Formula & Symmetry & Functional & Result \\
\hline
Fe₃Al₂Si₃ & #2 & r2SCAN & elastic constant (C45) -9.8 GPa; elastic constant (C46) 13.0 GPa; elastic constant (C56) 0.0 GPa \\
TiW₄ & #12 & r2SCAN & elastic constant (C46) -12.1 GPa \\
CaMg₂In₄ & #139 & r2SCAN & elastic constant (C11) 53.4 GPa; elastic constant (C12) 50.0 GPa; elastic constant (C13) 31.0 GPa; elastic constant (C33) 64.8 GPa; elastic constant (C44) 10.7 GPa; elastic constant (C66) 12.3 GPa \\
ScGa₂AlS₆ & #15 & r2SCAN & elastic constant (C11) 131 GPa; elastic constant (C12) 44.7 GPa; elastic constant (C13) 51.5 GPa; elastic constant (C22) 130 GPa; elastic constant (C23) 57.3 GPa; elastic constant (C33) 145 GPa \\
Sr₂Zn₃ & #71 & r2SCAN & elastic constant (C11) 84.0 GPa; elastic constant (C12) 30.9 GPa; elastic constant (C13) 9.8 GPa; elastic constant (C22) 34.8 GPa; elastic constant (C23) 20.1 GPa; elastic constant (C33) 64.2 GPa \\
Pd₃Au₂Sb₂ & #12 & r2SCAN & elastic constant (C44) 10.8 GPa; elastic constant (C55) 7.9 GPa; elastic constant (C66) 25.5 GPa; elastic constant (C15) -6.9 GPa; elastic constant (C25) 3.8 GPa; elastic constant (C35) 10.4 GPa \\
La₅GaTe₈ & #82 & r2SCAN+rVV10 & elastic constant (C16) 1.9 GPa \\
orthorhombic perovskite CaOsO₃ & - & r2SCAN & elastic constant (C11) 317 GPa; elastic constant (C12) 133 GPa; elastic constant (C13) 202 GPa; elastic constant (C22) 340 GPa; elastic constant (C23) 107 GPa; elastic constant (C33) 267 GPa \\
AuSn & #62 & r2SCAN & elastic constant (C44) 22.1 GPa; elastic constant (C55) 17.6 GPa; elastic constant (C66) 25.8 GPa \\
BaRh₂Al₅ & #71 & r2SCAN & elastic constant (C44) 37.7 GPa; elastic constant (C55) 36.2 GPa; elastic constant (C66) 61.6 GPa \\
β-B2O3 & Cmc21 & r2SCAN & elastic constant (C11) 494 GPa; elastic constant (C12) 40.3 GPa; elastic constant (C13) 48.6 GPa; elastic constant (C22) 328 GPa; elastic constant (C23) 41.7 GPa; elastic constant (C33) 515 GPa \\
AuSc6S4 & Cmcm & r2SCAN & elastic constant (C44) 43.4 GPa; elastic constant (C55) 56.3 GPa; elastic constant (C66) 81.0 GPa \\